Simulation summary

| crystal | symmetry | system | functional | remark | E(ε) − E(0) [meV per atom] | σ (uniaxial, tension positive) [GPa] |
|---|---|---|---|---|---|---|
| SrMgAl4 | #191 | uniaxial [11-20] strain of -2% | DFT (r2SCAN) | doubtful: the k-mesh, or the interpolation on it, may be too coarse | -0.797 | -0.282 |
| BiSbGeO5 | #8 | uniaxial [001] strain of +2.4% | DFT-PBEsol | - | 2.618 | 2.405 |